r2SCAN gives interstitial N at the metastable form of the coincidence interface of Al-terminated θ-CuAl2(001) with Ta-terminated WC-type TaN(0001) (most stable interstitial site, one solute atom per 1.08 nm², matched at 3:15 surface cells, rotated by 15°, TaN strained by 0.1% and -3.7%) (remark: not checked against measurements; an idealized interface, with no sites tried inside the TaN; the clean interface may be only metastable) an interstitial segregation energy with respect to bulk CuAl₂ (negative if segregation is exothermic) of -0.41 eV.